Simulation summary

crystal	space group	case	functional	result
W2Mo	Cmcm	+2.4% biaxial strain in the (001) plane	TM	electronic DOS in a window of about ±0.2 eV centered on the Fermi energy 0.481 states/eV per atom
InBa5	P4/mmm, tetragonal	+2% [100] uniaxial strain, lateral dimensions fixed	DFT (r2SCAN)	electronic DOS in a window of about ±0.2 eV centered on the Fermi energy 1.443 states/eV per atom; E_strain 1.269 meV atom⁻¹; axial stress under uniaxial loading (tensile positive) 0.463 GPa